Simulation summary

tetragonal In4ScLa3 (space group P4/mmm) was studied in DFT-r2SCAN, where its incompressibility equals 55 GPa.